Computed values

HSE run on Pt3 Rb2 S4 (Fmmm, #69) finished: theoretical smallest direct gap = 2.55 eV